Calculated properties

Q: What does transition-state theory on r2SCAN+rVV10 give for the reaction HfCl4 → HfCl3* + Cl* at a full inhibitor layer of acetic acid (bound by AcOH → C2H3O2* + ½ H2; 7.6 per nm²), less one molecule per cell, on bare Ru(0001) surface (1.57 nm² cell, gas at 10 Pa) (remark: not checked against measurements; the inhibitors move aside, over an unknown barrier; with estimated vibrations)?
A: The log10 of the forward prefactor in s⁻¹ at 250 °C, with the adsorbed state as the initial state is 13.1 and the log10 k<sub>fwd</sub> (k<sub>fwd</sub> in s⁻¹, adsorbed reactant) at 250 °C is 5.3.

Task: estimate the r2SCAN meta-GGA result for H interstitial in 1:3:6 (In:Ga:Zn) amorphous In-Ga-Zn oxide (charge -1, with H bonded to Ga at 1.59 Å, and 2.54 Å from the nearest O) (remark: a learned potential made the glass; this method's wavenumbers just missed their lab check).
Answer: highest harmonic vibrational frequency of H 1806 1/cm and H Bader charge -0.46 e

Q: What does rev-vdW-DF2 give for CH<sub>3</sub>C adlayer on the Si-terminated WSi<sub>2</sub>(112) surface (tetragonal phase) (1.24 nm² cell) (remark: not checked against measurements)?
A: The average formation energy per adsorbate with respect to CH<sub>4</sub> and H<sub>2</sub> gases, 0.8 adsorbates/nm² is 1.34 eV, the average formation energy per adsorbate with respect to CH<sub>4</sub> and H<sub>2</sub> gases, 3.2 adsorbates/nm² is 1.40 eV and the average formation energy per adsorbate with respect to CH<sub>4</sub> and H<sub>2</sub> gases, 4.8 adsorbates/nm² is 1.57 eV.

Q: What does HSE06 hybrid DFT give for Si_Mo point defect in suspended monolayer 2H-MoS<sub>2</sub>?
A: The thermodynamically stable charge state with the Fermi level at mid-gap is 0.00 e, the highest stable charge state is 1 e and the lowest thermodynamically stable charge state is -2 e.